Calculated properties

| formula | space group | system | theory | result |
|---|---|---|---|---|
| PdCuZnAl | P4mm | Li substituting for Zn, 1 in 8 | HSE06 hybrid DFT | substitution energy -0.14 eV |
| V3Zn2N(0 0 1) slab | P4_132, #213 | 8.1 Å film | GGA-PBEsol | calculated band gap 0.00 eV |
| AsSBr | P2_1/m, #11 | 2D slab, 3 layers | r2SCAN+D3(BJ) | cleavage energy 0.24 J/m2 |
| wurtzite-derived orthorhombic ZnSnN2 | Pna2_1, #33 | - | HSE06 hybrid DFT | calculated band gap 1.36 eV |
| InSn3(1 0 0) slab | I4/mmm, #139 | 7.0 Å film | HSE06 hybrid DFT | work function 3.98 eV |
| Co3Cu4 | R3, #146 | - | v2-sregTM | net magnetic moment 0.70 μB/atom |
| CaIrSn(1 0 0) slab | P4/nmm, #129 | 8.8 Å film | DFT-LDA | work function 3.22 eV |
| NbWMo2 | Immm | - | PET-OMAD-S (machine-learned potential) | shear modulus (Hill average) 86.14 GPa; Young's modulus (Hill average) 230.9 GPa; Poisson's ratio (Hill average) 0.340; longitudinal speed of sound in a polycrystal 5.393 km/s; transverse speed of sound in a polycrystal 2.655 km/s; elastic Debye temperature 352.8 K |